Simulation summary

Crystal	System	Theory	Remark	Result
amorphous indium gallium oxide with an atomic In:Ga ratio of 1:5	O atom (bonded to 3 Ga; 2.76 Å from the defect) at an O vacancy holding one H (charge -1; as H on metal; the missing O was bonded to 3 Ga; nearest metals Ga at 2.0 Å, Ga at 2.2 Å, Ga at 2.2 Å, Ga at 3.4 Å and In at 3.5 Å)	r²SCAN	such values missed their lab check; a learned potential made the glass; it may ionize in a larger cell; metals trap two of the electrons, and in HSE06 such forms are almost never as stable as charge +1	quadrupole coupling C_Q of ¹⁷O 4.70 MHz; field-gradient asymmetry η 0.62
bare W(110) surface	ordered monolayer of the carboxylic acid C7HF5O2 (R-COOH → RCOO* + ½ H2, R = pentafluorophenyl), 3.54 molecules per nm², 2 per cell	r²SCAN+rVV10 on rev-vdW-DF2 geometries	not checked against measurements	work function of the uncoated surface 5.03 eV
amorphous In-Ga-Zn oxide (In:Ga:Zn = 2:2:1)	In atom (bonded to 5 O; to 6 O without the defect; 3.27 Å from the defect) at interstitial H (charge +1; as a hydroxyl; nearest metals In at 2.7 Å, Zn at 2.9 Å, In at 3.0 Å, Zn at 3.0 Å and In at 3.0 Å)	r²SCAN	not checked against measurements; a learned potential made the glass; includes a lasting rearrangement of the glass; without the cell's charged background, about 0.2 eV higher per unit of positive charge; with the core hole its sign may differ	initial-state In 1s binding-energy shift (relative to its element's mean in the defect-free film) -0.36 eV; initial-state In 1s binding-energy shift (relative to the same atom without the defect) -0.23 eV
amorphous 10:1:1 indium-gallium-zinc oxide	defect-free	r²SCAN ΔSCF	such values missed their lab check; a learned potential made the glass	change in the mean binding-energy difference O 1s less Ga 2p (relative to crystalline β-Ga2O3, mean over 7 quenched samples) -0.47 eV; change in the mean binding-energy difference O 1s less Ga 2p (relative to crystalline β-Ga2O3, lowest of 7 quenched samples) -0.58 eV; change in the mean binding-energy difference O 1s less Ga 2p (relative to crystalline β-Ga2O3, highest of 7 quenched samples) -0.34 eV; scatter (1σ) of the change in the mean binding-energy difference O 1s less Ga 2p (over 7 quenched samples) 0.09 eV; change in the mean binding-energy difference O 1s less In 3d (relative to crystalline In2O3, mean over 7 quenched samples) -0.09 eV; change in the mean binding-energy difference O 1s less In 3d (relative to crystalline In2O3, lowest of 7 quenched samples) -0.16 eV
MoS2 in the monolayer limit	one impact of a neutral 25 eV Ne atom, incident along the normal, aimed at a point 0.1 Å from the highest Mo atom, on a line that passes 1.77 Å from S at the top and 1.80 Å from S at the top, slab at 0 K, depths below the host's highest atom, negative above it	r²SCAN molecular dynamics	one trajectory, not a mean	kinetic energy of the projectile (at 32.2 fs) 5.72 eV; kinetic energy of the projectile (at 40.3 fs) 7.62 eV; kinetic energy of the projectile (at 47.9 fs) 8.06 eV; kinetic energy of the projectile (at 55.2 fs) 8.15 eV
HF2⁻-mediated Ti–O bond cleavage in the Ti(OH)3-OSi(OH)3 cluster model of titanium silicate in aqueous solution	3 further explicit waters, etchant at 1 mol/L, a path on which the metal first binds the new group	PBE0-D3(BJ)/SMD//B3LYP-D4	this method missed its lab check; includes the metal's uptake of water; the metal may hold too few waters; forms with a further bridge, which can be much lower, were left out	Gibbs energy of the third intermediate relative to the separated reactants (with the bond whole and a new group other than water on the metal, 25 °C) -27.4 kJ/mol; Gibbs energy of the fourth transition state relative to the separated reactants (Ti-O breaks, 25 °C) -23.5 kJ/mol; Gibbs energy of the product complex relative to the separated reactants (25 °C) -32.0 kJ/mol
CO adsorbed on low-cristobalite SiO2(101) with a surface OCH3 density of 4.9 nm⁻²	coverage 0.61 per nm², reacted: C2H3O (with CH3 from the surface, on O)	RPBE-D3//r²SCAN+rVV10	not checked against measurements; other products may be lower	reactive adsorption energy from the gas (negative if exothermic) -1.31 eV
Hf2Si2O5N2 (amorphous)	reaction Si-O + NH3 → Si-NH2 + H-O of one molecule with one Si-O bond, at one 1.59 Å bond picked as typical, with the attacked Si bonded to 4 O, and the leaving O to 1 Si and 1 Hf at an angle of 129° to the bond	transition-state theory on r²SCAN+rVV10	not checked against measurements; a learned potential made the glass; other bonds change too; the search is unsure in glasses with a metal; the highest of 2 saddles; includes the molecule's move from another atom, where it may react more easily; a higher saddle may lie on the way; no tunnelling or back reaction	log10 of the rate constant in s⁻¹ (once the molecule is beside the bond, 400 °C) 1.9; log10 of the rate constant in s⁻¹ (once the molecule is beside the bond, 900 °C) 6.9
Sn(NMe2)4 adsorbed on hydroxylated rutile SnO2(110), with 4.7 terminal OH and 4.7 bridging OH per nm²	coverage 0.78 per nm², intact	r²SCAN+rVV10	at best metastable, as a reacted form is lower in r2SCAN+rVV10	deformation energy of the surface 0.25 eV; deformation energy of the adsorbate 0.19 eV; interaction energy of the deformed adsorbate and surface -1.45 eV; nonlocal dispersion term of the adsorption energy -0.64 eV
Cl elimination from adsorbed SiHCl3 to adsorbed SiHCl2 on Si-terminated CoSi2(111) carrying 3.4 EtCp/nm²	1.49 nm² cell	RPBE//rev-vdW-DF2	the layer has a lower arrangement that the search missed; the barrier may be too high, as the path starts above the reactants' lowest state; the barrier may be too low, as DFT didn't follow the whole path	energy of the transition state relative to the gas-phase reactant 2.18 eV
a-InGaZnO4	O atom (bonded to 1 Ga and 2 Zn; 2.63 Å from the defect) at an O vacancy with one H 2.1 Å away (charge -1; as H on metal; the missing O was bonded to 1 Ga and 2 Zn; the metals nearest to the vacant site are Zn at 1.4 Å, Ga at 1.6 Å, Zn at 2.8 Å, Zn at 3.4 Å and Zn at 3.6 Å)	HSE06 on r²SCAN geometries	such values missed their lab check; a learned potential made the glass; metals trap two of the electrons, and in HSE06 such forms are almost never as stable as charge +1	quadrupole coupling C_Q of ¹⁷O 5.90 MHz
rutile GeO2 (P42/mnm) doped with W on 6.25% of the Ge sites (2.2×10²¹ cm⁻³)	periodic array of neutral dopants, at the undoped r2SCAN lattice, site symmetry mmm, no spin-orbit coupling	TASK on r²SCAN geometries	not checked against measurements; another form is close in energy, and other methods may prefer it	theoretical mean energy of the lowest majority-spin W d level in the gap (above the valence band edge) 1.99 eV; theoretical bottom of the lowest majority-spin W d level in the gap (above the valence band edge) 1.89 eV; theoretical top of the lowest majority-spin W d level in the gap (above the valence band edge) 2.06 eV; filling of the lowest majority-spin W d level in the gap 100 %; share on W of the lowest majority-spin W d level in the gap 78 %
SiMe4 adsorbed on bare In0.5Ga0.5As(110)	coverage 0.69 per nm², intact	r²SCAN+rVV10	the alloy is an ordered stand-in	deformation energy of the surface 0.01 eV; deformation energy of the adsorbate 0.03 eV; interaction energy of the deformed adsorbate and surface -0.55 eV; nonlocal dispersion term of the adsorption energy -0.30 eV
BN	recoiling N atom, hexagonal BN structure, bonded to 3 B, 192-atom cell at 0 K, at r2SCAN+rVV10's lattice, kicked about 3° off [0001], 88° from pointing at a bonded neighbour, on a line that passes 0.2 Å from the B atom 3.2 Å ahead, one trajectory after a recoil of 32.6 eV	r²SCAN	not checked against measurements	energy stored in the relaxed damage 10.12 eV
amorphous gallium zinc oxide with an atomic Ga:Zn ratio of 1:1	Zn atom (neighbours O at 1.96, 1.97, 2.04 and 2.05 Å; nearest metal Zn at 2.65 Å; 3.93 Å from the defect) at an O vacancy (charge +2; the missing O was bonded to 2 Ga and 1 Zn; nearest metals Ga at 3.0 Å, Zn at 3.0 Å, Ga at 3.0 Å, Ga at 3.0 Å and Ga at 3.7 Å)	LAK ΔSCF on r²SCAN geometries	not checked against measurements; a learned potential made the glass; includes a lasting rearrangement of the glass; without the cell's charged background, about 0.2 eV higher per unit of positive charge	core-level Zn 2p binding-energy shift (relative to its element's mean in the defect-free film) 0.14 eV
S substituting for Si, plus added H, near the SiO2/Si(001) interface in structural model 3	3.7 Å into the Si from interface 1	r²SCAN	one site in one model; shallow levels aren't counted	stable charge across the gap of Si 1 e